Computed values

Within SevenNet-l3i5 (machine-learned potential), AgCuHgI4 in #16 (+2.4% biaxial strain in the (100) plane, other dimensions held) (remark: without LO-TO splitting) is found to have a highest zone-center phonon frequency of 128 cm-1.
ordered AlSe0.75S0.25 in #156 (-0.8% biaxial strain in the (0001) plane) was studied in HSE06@PBE, where its calculated band gap equals 2.00 eV.